HSE06+rVV10 on r²SCAN+rVV10 geometries gives single Bi adatom on a free-standing pristine 1T-ZrS2 monolayer (remark: not checked against measurements; may not be converged) a barrier to pass through the sheet from its deepest site of 3.46 eV.